Task: estimate the DFT-PBE result for cubic BaTiO3 in Pm-3m (started as Pm-3m).
Answer: energy relative to the P4mm phase 11.62 meV/atom